DFT results

At the r2SCAN level, Cu2CdGeSe3Te (Cm) shows a lowest optical phonon frequency at Γ (imaginary shown as negative) of 45.57 1/cm.
At the PBEsol level, TaTiSi (P-62m) shows a lowest optical phonon frequency at Γ (imaginary shown as negative) of 101.6 1/cm.
According to PET-OMat-S (machine-learned potential), Na2CdSnSTe3 (Cm) (on the lattice of Na2ZnSnSTe3) has a lowest optical phonon frequency at Γ (imaginary shown as negative) of 25.90 1/cm.
At the PET-OMat-S+D3(BJ) (machine-learned potential) level, ZrVI6 (P-31m) (pressurized to 2 GPa) (remark: not the ground state) shows a lowest optical phonon frequency at Γ (imaginary shown as negative) of 62.11 1/cm.
According to r2SCAN, In5NP2As2 (R3m) (pressurized to 4 GPa) has a lowest optical phonon frequency at Γ (imaginary shown as negative) of 29.39 1/cm.
At the PBEsol level, HfCuSn (P6_3mc) (uniaxial [1-100] strain of -2%) shows a lowest optical phonon frequency at Γ (imaginary shown as negative) of 92.17 1/cm.
According to rVV10, Ca2Al2Se5 (P-3m1) (+1.5% biaxial strain in the (0001) plane) has a lowest optical phonon frequency at Γ (imaginary shown as negative) of 38.53 1/cm.
At the r2SCAN level, LiScSTe (Cc) shows a lowest optical phonon frequency at Γ (imaginary shown as negative) of 59.70 1/cm, a direction-averaged optical dielectric constant of 5.099 and an orientationally averaged refractive index in the long-wavelength limit of 2.258.
At the HSE06 level, Nb3Au2 (I4/mmm) (+2.4% biaxial strain parallel to (001)) shows a lowest optical phonon frequency at Γ (imaginary shown as negative) of 91.86 1/cm.
At the LDA level, BiInSe3 (R3m) (pressurized to 3 GPa) shows a lowest optical phonon frequency at Γ (imaginary shown as negative) of 54.16 1/cm.
According to PBEsol, RhNiCd2 (P4/mmm) has a lowest optical phonon frequency at Γ (imaginary shown as negative) of 50.83 1/cm.
At the SevenNet-0 (machine-learned potential) level, MgRuO4 (Pnc2) (+1.6% biaxial strain parallel to (001)) shows a lowest optical phonon frequency at Γ (imaginary shown as negative) of 120.7 1/cm.